MoC (P-6m2), W migration by the vacancy mechanism, on Mo's site, paired with a vacancy of Mo, rich limits set by the pure elements or spontaneous vacancies, ignoring other compounds; r2SCAN (remark: this method missed its lab check; diffusion in real samples may be far faster); activation energy of diffusion with equilibrium vacancies, Mo-rich: 9.39 eV; activation energy of diffusion with equilibrium vacancies, C-rich: 8.96 eV
Hf (P6₃/mmc, no. 194), vacancy-mediated migration of Nb, occupying the Hf lattice site, associated with a missing Hf atom; r2SCAN (remark: this method missed its lab check on differences between solutes); diffusion activation energy at the equilibrium vacancy concentration: 3.23 eV; Q at fixed vacancy concentration: 0.71 eV
Mo₂C (molybdenum carbide) (Pbcn, no. 60), vacancy-mediated migration of Mn, on the Mo site, paired with a V_Mo, axes a < c < b, rich limits from the pure elements or spontaneous vacancy formation, competing phases ignored; PBEsol on r²SCAN geometries (remark: the same calculation in r2SCAN missed its lab check; a lower path may be missing; diffusion in real samples may be far faster); activation energy of diffusion with equilibrium vacancies, Mo-rich: 5.51 eV; activation energy of diffusion with equilibrium vacancies, C-rich: 5.21 eV
V2AlC (P63/mmc), Be migration by the vacancy mechanism, on Al's site, paired with a vacancy of Al; RPBE on r²SCAN geometries (remark: the same calculation in r2SCAN missed its lab check; diffusion in real samples may be far faster); activation energy of diffusion with equilibrium vacancies, referenced to bulk Al: 3.51 eV
intermetallic ScAl (Pm3̄m, no. 221), vacancy-mediated migration of Mo, initial Mo substitution on the Sc sublattice with an Sc vacancy, most stable pair places Mo on an Al site, chemical-potential bounds set by the pure elements or zero vacancy formation energy, no other compounds considered; r2SCAN (remark: this method missed its lab check; the whole cell distorts, so it may depend on the cell's size; diffusion in real samples may be far faster); activation energy of diffusion with equilibrium vacancies, Sc-rich: 2.62 eV; activation energy of diffusion with equilibrium vacancies, Al-rich: 1.64 eV
MoSi₂ (molybdenum silicide) (I4/mmm, no. 139), vacancy-mediated migration of Rh, initial Rh substitution on the Si sublattice with an Si vacancy, most stable pair places Rh on a Mo site, chemical-potential bounds set by the pure elements or zero vacancy formation energy, no other compounds considered; optB86b-vdW on r²SCAN geometries (remark: the same calculation in r2SCAN missed its lab check; may not be converged with the cell's size; an upper bound; diffusion in real samples may be far faster); activation energy of diffusion with equilibrium vacancies, Mo-rich: 1.91 eV; activation energy of diffusion with equilibrium vacancies, Si-rich: 2.60 eV
intermetallic Mo₃Al (Pm3̄n, no. 223), vacancy-mediated migration of Si, initial Si substitution on the Mo sublattice with an Mo vacancy, most stable pair places Si on an Al site, chemical-potential bounds set by the pure elements or zero vacancy formation energy, no other compounds considered; PBEsol on r²SCAN geometries (remark: the same calculation in r2SCAN missed its lab check; an upper bound; diffusion in real samples may be far faster); activation energy of diffusion with equilibrium vacancies, Mo-rich: 5.01 eV; activation energy of diffusion with equilibrium vacancies, Al-rich: 4.69 eV
MoP (molybdenum phosphide) (P6̄m2, no. 187), vacancy-mediated migration of Sn, P-site species + V_P pair, chemical-potential range cut off by elemental precipitation or spontaneous vacancies, stability against other compounds not imposed; RPBE on r²SCAN geometries (remark: the same calculation in r2SCAN missed its lab check; diffusion in real samples may be far faster); activation energy of diffusion with equilibrium vacancies, Mo-rich: 3.52 eV; activation energy of diffusion with equilibrium vacancies, P-rich: 4.78 eV
NbSi2 (P6222), V migration by the vacancy mechanism, on Nb's site, paired with a vacancy of Nb, rich limits set by the pure elements or spontaneous vacancies, ignoring other compounds; PBEsol on r²SCAN geometries (remark: the same calculation in r2SCAN missed its lab check; an upper bound; diffusion in real samples may be far faster); activation energy of diffusion with equilibrium vacancies, Nb-rich: 8.71 eV; activation energy of diffusion with equilibrium vacancies, Si-rich: 6.73 eV
TiSi2 (Fddd), Sc migration by the vacancy mechanism, on Ti's site, paired with a vacancy of Ti, axes a < b < c, rich limits set by the pure elements or spontaneous vacancies, ignoring other compounds; PBEsol on r²SCAN geometries (remark: the same calculation in r2SCAN missed its lab check; an upper bound; diffusion in real samples may be far faster); activation energy of diffusion with equilibrium vacancies, Ti-rich: 8.00 eV; activation energy of diffusion with equilibrium vacancies, Si-rich: 5.99 eV
intermetallic OsAl (Pm3̄m, no. 221), vacancy-mediated migration of Fe, Al-site species + V_Al pair, chemical-potential range cut off by elemental precipitation or spontaneous vacancies, stability against other compounds not imposed; optB86b-vdW on r²SCAN geometries (remark: the same calculation in r2SCAN missed its lab check; diffusion in real samples may be far faster); activation energy of diffusion with equilibrium vacancies, Os-rich: 6.31 eV; activation energy of diffusion with equilibrium vacancies, Al-rich: 7.05 eV
Ni₂Si (nickel silicide) (Pnma, no. 62), vacancy-mediated migration of Rh, Ni sublattice, paired with V_Ni, lattice parameters b < a < c, rich limits at the elemental references or the onset of spontaneous vacancy formation, other compounds not considered; optB86b-vdW on r²SCAN geometries (remark: the same calculation in r2SCAN missed its lab check; diffusion in real samples may be far faster); activation energy of diffusion with equilibrium vacancies, Ni-rich: 2.26 eV; activation energy of diffusion with equilibrium vacancies, Si-rich: 1.46 eV
Ti2CN (I41/amd), Be migration by the vacancy mechanism, an ordered alloy, on Ti's site, paired with a vacancy of Ti; r2SCAN (remark: this method missed its lab check; diffusion in real samples may be far faster); activation energy of diffusion with equilibrium vacancies, referenced to bulk Ti: 9.05 eV
Ti₂N (titanium nitride) (P4₂/mnm, no. 136), vacancy-mediated migration of Re, Ti-site species + V_Ti pair, chemical-potential range cut off by elemental precipitation or spontaneous vacancies, stability against other compounds not imposed; RPBE on r²SCAN geometries (remark: the same calculation in r2SCAN missed its lab check; diffusion in real samples may be far faster); activation energy of diffusion with equilibrium vacancies, Ti-rich: 6.54 eV; activation energy of diffusion with equilibrium vacancies, N-rich: 4.77 eV
NbN (niobium nitride) (P6̄m2, no. 187), vacancy-mediated migration of Bi, Nb-site species + V_Nb pair, chemical-potential range cut off by elemental precipitation or spontaneous vacancies, stability against other compounds not imposed; optB86b-vdW on r²SCAN geometries (remark: the same calculation in r2SCAN missed its lab check; diffusion in real samples may be far faster); activation energy of diffusion with equilibrium vacancies, Nb-rich: 6.21 eV; activation energy of diffusion with equilibrium vacancies, N-rich: 3.54 eV